First-principles data

CuLa₂O₈Ti₂ in Cmmm / HSE / magnetic moment 0.00 μB per atom